DFT results

*NH₂N → *NH₂ + *N over Mo(111) by harmonic transition-state theory on RPBE//rev-vdW-DF2 -> log10 of the forward rate constant in s⁻¹ (200 °C) 11.3, log10 of the forward rate constant in s⁻¹ (300 °C) 11.6, log10 of the forward rate constant in s⁻¹ (400 °C) 11.9
C₂H₄(ads) → 2 CH₂(ads) on CoAl(110) with Al/Co termination by harmonic transition-state theory on RPBE//rev-vdW-DF2 (remark: the program warned about an electronic state) -> log10 of the forward rate constant in s⁻¹ (200 °C) 1.1, log10 of the forward rate constant in s⁻¹ (300 °C) 3.3, log10 of the forward rate constant in s⁻¹ (400 °C) 4.8, log10 of the backward rate constant in s⁻¹ (300 °C, per site at unit coverages) 6.6, log10 of the reaction probability per collision from the gas (300 °C) -8.6